First-principles data

Formula	Space group	System	Functional	Remark	Result
tungsten disulphide (WS2)	-	freestanding sheet, two layers, turned 180°, S over S	GLLB-SC	-	calculated E_g 2.4 eV
PbSnSeTe	R3m	-	PBE	-	volume 32 Å3/atom
MoZrGe2Si2	#38	-	PET-OMAD-S (machine-learned potential)	-	Hill shear modulus 87.25 GPa; VRH Young's modulus 218.4 GPa; Γ-point frequency of the computational cell's topmost phonon branch 309.9 1/cm; ν (Hill average) 0.252; isotropic aggregate V_P 6.139 km s⁻¹; speed of sound (shear waves, polycrystal) 3.536 km s⁻¹
M'-type yttrium orthotantalate	-	-	SCAN	doubtful	conduction-band effective mass 1.74 m_e
BiSbSe2Te	-	freestanding sheet, two layers, turned 180°, Se over Te	r2SCAN+D3(BJ)	doubtful	EA 4.6 eV
ordered HfGe0.5Si0.5O4	#82	-	RPBE	-	conduction-band effective mass 1.24 m_e
cadmium(II) fluoride (CdF2)	-	freestanding sheet	LDA	doubtful: it includes the strain energy of another functional's geometry	formation energy from the elements -2.1 eV atom⁻¹
thallous oxide (Tl2O)	-	freestanding sheet, two layers, parallel, Tl over O	HSE06@PBE	-	calculated lowest direct bandgap 1.264 eV
VTa	#65	3 + 3 superlattice	PET-MAD-S 1.6 (machine-learned potential)	-	volume 16 Å3/atom
Pr2TaSbTe2	P-4m2	1 + 1 superlattice	PET-OMat-S (machine-learned potential)	doubtful: it relaxed to a cell whose proportions differ from the given one's by over 8%	formation energy from the elements -0.6 eV atom⁻¹
SrCaN	P2/c	2 + 2 superlattice	optB88-vdW	-	formation energy from the elements -0.8 eV atom⁻¹
GeSSe	-	sheet	PBEsol+D3(BJ)	doubtful: the gap is so narrow that the bands may be crossed or inverted	calculated lowest direct bandgap 0.657 eV
hafnium germanate (HfGeO4)	#65	-	PBE0@PBE	-	calculated E_g 4.2 eV
cubic perovskite MgRbF3	Pm-3m	-	PET-MAD-S 1.6+D3(BJ) (machine-learned potential)	-	formation energy from the elements -3.6 eV atom⁻¹
HfZrTi2Si4	P-1	2 + 2 superlattice	PBEsol	-	formation energy from the elements -0.9 eV atom⁻¹
TiHfLaKO6	#6	1 + 1 superlattice	HSE06	-	calculated E_g 3.8 eV
CsRbCa2Y2Te6	C2/m	2 + 2 superlattice	PBE	-	average distance between Cs and its 13 nearest neighbours 4.311 Å; average distance between Rb and its 13 nearest neighbours 4.293 Å
MoS2	-	sheet, two layers, parallel, S over a hollow	r2SCAN+rVV10	doubtful	EA 4.2 eV
Sn2Ge2SSeTe2	Pm	2 + 2 superlattice	LDA	-	conduction-band effective mass 0.35 m_e
ordered In0.5Ga0.5S0.5Se0.5	-	freestanding sheet, two layers, turned 180°, S over Ga	PBE+D3(BJ)	-	interlayer binding energy E_b of the two sheets 0.287 J m-2
WTaSe2S2	#156	4 + 4 superlattice	LDA	doubtful: it includes the strain energy of another functional's geometry	formation energy from the elements -0.9 eV atom⁻¹
BiCuNiMn2Sb	#25	1 + 1 superlattice	PBEsol	-	average distance between Bi and its 10 nearest neighbours 2.851 Å
ordered Mo0.5W0.5SSe0.75Te0.25	#6	1 + 1 superlattice	rev-vdW-DF2	doubtful	conduction-band effective mass 0.68 m_e
Ni3Co3RuFe	#115	1 + 1 superlattice	PBE	-	ρ 9.262 g/cm^3; mean distance to the closest neighbouring atom 2.505 Å; lattice parameter a 3.600 Å; unit-cell parameter c 7.051 Å; average distance between Fe and its 12 nearest neighbours 2.514 Å; average distance between Ru and its 12 nearest neighbours 2.543 Å